Formula & Space group & System & observed & Method & Remark & Result \\
\hline
M-fergusonite erbium orthoniobate & - & - & - & r2SCAN meta-GGA & - & energy of a vacancy of O in a face 6.14 eV \\
Tb$_6$HgSe$_4$ & C2/m & neutral selenium vacancy, Se-rich limit & - & r2SCAN+rVV10 & - & defect formation energy 4.7 eV \\
Mg4Pd7Ga6 & Im-3m & - & - & r2SCAN meta-GGA & - & density 7.64 g/cm³; energy above competing phases 21 meV/atom; cohesive energy 3.71 eV/atom; states at Fermi level 0.36 per eV per atom \\
Ta$_2$GaC MAX phase & - & - & - & the RPA on formation and cohesion (on r2SCAN's orbitals) & - & formation energy by the RPA -0.61 eV per atom; cohesive energy by the RPA 7.10 eV per atom \\
CuZr$_3$(P$_2$O$_7$)$_4$ & P1 & - & - & r2SCAN meta-GGA & the magnetic order is undecided & largest atomic moment 1.14 μB; magnetisation 0.06 T; lead of parallel spins over the best other order 1 meV per magnetic atom \\
CaPd$_5$Ge$_2$ & I4/mmm & - & - & r2SCAN meta-GGA & - & volume 16 Å³/atom \\
SrCu$_2$Ge$_2$ & I4/mmm & (112)-oriented surface & - & r2SCAN meta-GGA & - & work function 4.0 eV \\
Na3GdI2Br4 & P21/c & - & - & r2SCAN meta-GGA & the magnetic order is undecided & net moment 0.7 μB/atom \\
NdVO$_3$ & P2$_1$/m & ($\bar{1}$12)-oriented surface & - & r2SCAN+U & - & surface energy 1.4 J/m2 \\
Ag2HgSiSeS3 & Cm & Si on Se's site & - & the study of a defect (r2SCAN, against HSE06's band edges) & - & defect's formation energy in mid-gap, under the growth that favours it 2.61 eV; defect's formation energy in mid-gap on its cheapest site, under the growth that favours it 2.61 eV \\
Cu$_{16}$Hg$_7$Ge$_9$S$_{32}$ & Cm & without spin polarization & - & r2SCANh & - & density 5.35 g/cm³ \\
Ca$_8$Bi$_5$As & I$\bar{4}$ & (001)-oriented surface & - & r2SCAN meta-GGA & - & adsorption energy of whole N2 in r2SCAN -0.27 eV \\
(NH3OH)2C4O4N10·H2O & P21 & - & - & derived from HSE06, and from the study of self-trapping (r2SCAN+rVV10, with the carrier's self-interaction removed), with any spin-orbit correction & - & theoretical band gap, with any spin-orbit shift, less the depth of the self-trapped hole's level 2.18 eV \\
CuGePSe & R3m & (0001)-oriented surface & - & the study of adsorption in HSE06+D4 (starting from r2SCAN's structures) & - & adsorption energy of H by HSE06+D4 -0.47 eV \\
HfMoTc & Cmcm & (001)-oriented surface & - & r2SCAN meta-GGA & - & surface energy 2.7 J/m2 \\
chalcopyrite cadmium tin diphosphide & I$\bar{4}$2d & start: r²SCAN & band gap = 1.17 eV (chalcopyrite, direct, lowest interband transition A) & G0W0 from r2SCAN & - & least direct gap by G0W0 from r2SCAN 1.13 eV; excess of the least direct gap over the band gap by G0W0 from r2SCAN 0.00 eV \\
Ti3Mn2Au & P-3m1 & - & - & r2SCAN meta-GGA & - & bulk modulus 100 GPa \\
β-germanium disulphide & - & boron-for-germanium substitution & - & the study of a defect (r2SCAN+rVV10, against HSE06's band edges, with one trapped carrier's self-interaction removed) & - & defect's formation energy in mid-gap, under the growth that favours it 0.52 eV \\
TiPt$_7$ & I4/mmm & - & - & r2SCAN meta-GGA & - & volume 15 Å³/atom \\
Sc$_3$VO$_6$ & R$\bar{3}$ & - & - & HSE06 hybrid DFT & - & theoretical band gap 2.9 eV \\
CuAlSeS & I2$_1$2$_1$2$_1$ & (110)-oriented surface & - & r2SCAN meta-GGA & - & surface energy 0.5 J/m2 \\
Rb$_2$SiS$_3$ & C2/m & - & - & r2SCAN+rVV10 & - & theoretical band gap 3.2 eV \\
RbAg$_3$Al$_2$ & Cmcm & interstitial phosphorus & - & r2SCAN meta-GGA & in a cell of 24 atoms & binding energy of one added P atom -0.12 eV; volume that one added P atom takes up 29.4 Å³ \\
CaZn15Be16Se32 & I-4 & - & - & B3LYP & - & volume 21 Å³/atom \\